## gaseous Ga(NH2)(NHtBu)2, name: amidobis(tert-butylamido)gallium
ωB97M-V without VV10//ωB97X-D3(BJ) results
remark: not checked against measurements
rotationally averaged electronic polarisability in the static limit: 22.9 Å³